Computed values

crystal	symmetry	system	functional	remark	highest phonon wavenumber at q = 0 (without LO–TO splitting) [cm^-1]
ScInS3	R3c	-	PBEsol	without LO-TO splitting	338
Pd7Ni	Fm-3m	-	MACE-MPA-0 (machine-learned potential)	without LO-TO splitting	227
PtTiGeSi	Pmn21	-	PBEsol	without LO-TO splitting	370
Hf2RuCu	Fm-3m	-1.6% uniaxial strain along [110]	HSE06	without LO-TO splitting	169